transition-state theory on rev-vdW-DF2//r²SCAN+rVV10 (no better than guessing on published processes) gives the initial uptake of bis(acetylacetonato)dioxomolybdenum with no inhibitor on bare W(110) versus amorphous Si3N4 with surface densities of 4.3 nm⁻² NH2 and 4.3 nm⁻² NH (under 10 Pa of precursor) (remark: this method missed its lab check on sticking probabilities; first steps on ideal surfaces, not a film's selectivity; one patch of a glass that a learned potential made; the slab has a lower form; this approach missed its lab check on selectivity; uptake on Si3N4 may be too low; uptake on W(110) may be too high) a log10 of the relative uptake rate on W(110) versus Si3N4 at 150 °C of 3.0, a log10 of the relative uptake rate on W(110) versus Si3N4 at 250 °C of 3.8 and a log10 of the relative uptake rate on W(110) versus Si3N4 at 350 °C of 4.2.